DFT results

rVV10 gives SrBiAsS<sub>6</sub> [No. 149] (remark: doubtful: it includes the strain energy of another functional's geometry) an alloy formation enthalpy from the P-31m parent compounds SrBi<sub>2</sub>S<sub>6</sub> and SrAs<sub>2</sub>S<sub>6</sub> of 12.89 meV atom⁻¹.
PBEsol gives a neutral Zn vacancy (site 3 of 3) in Ba2Au3Zn4Sn [P-4m2] (30-atom cell, from the pure elements) (remark: doubtful: it relaxed to a cell whose proportions differ from the given one's by over 8%) an E<sub>form</sub> of 0.5 eV.
PBEsol gives a neutral P-on-Cu antisite (site 2 of 2) in MgCu2P2O8 [P1] (26-atom cell) a net magnetic moment of the simulation cell (spin only) of 0.000 Bohr magnetons and a largest local magnetic moment (spin contribution) of 0.596 Bohr magnetons.
MACE-MPA-0 (machine-learned potential) gives CePtIn [No. 189] an E<sub>f</sub> of -0.9 eV atom⁻¹.
BEEF-vdW predicts that a neutral Cu-on-Ga antisite (site 3 of 3) in Sr2IrCu3Ga4 [P-4m2] (30-atom cell) has an average DOS within approximately ±0.4 eV of the Fermi level of 0.491 states/eV per atom.
r2SCAN gives a (1 0 0) slab of CaCu<sub>2</sub>Zn<sub>2</sub> [No. 139] (8.2-Å-thick slab) a surface energy σ of 1.0 J/m2.
SevenNet-l3i5 (machine-learned potential) predicts that a (0 1 0) slab of ordered WGe<sub>0.5</sub>Si<sub>1.5</sub> [No. 71] (7.9-Å-thick slab) has a surface energy σ of 1.5 J/m2.
DSH predicts that zinc metasilicate [No. 72] has a calculated widest band gap in the vicinity of the Fermi level of 8.004 eV and a calculated E<sub>LUMO</sub> − E<sub>HOMO</sub> of 8.004 eV.
HSE06 predicts that S-site Be (site 1 of 3) in Cu<sub>2</sub>C<sub>3</sub>S<sub>3</sub> [No. 2] (on 1 of 12 sublattice sites) has an average DOS within approximately ±0.4 eV of the Fermi level of 0.124 states/eV per atom.
PBEsol gives a (0 1 0) slab of HgZn<sub>2</sub>O<sub>3</sub> [No. 43] (15.3-Å-thick slab) a surface energy σ of 0.6 J/m2.
PET-MAD-S 1.6 (machine-learned potential) gives the (010) surface of Ba3Al2GeSi [Imm2] (12.5 Å film) a surface energy σ of 0.8 J/m2.
r²SCAN+SOC predicts that a (1 0 0) slab of HfZrTa<sub>2</sub>Si<sub>2</sub> [No. 107] (7.6-Å-thick slab) has a work function Φ of 4.1 eV.